BaV13O18 in P1 | r²SCAN+U | conduction-band density-of-states effective mass: 11 m0 | 300 K effective density of conduction-band states NC: 9.4e+20 per cm³ | energy offset of the next same-spin conduction band: 0.12 eV | hole effective mass mh*: 30 m0 | valence band DOS mass: 12 m0 | valence band effective density of states Nv at 300 K: 1e+21 per cm³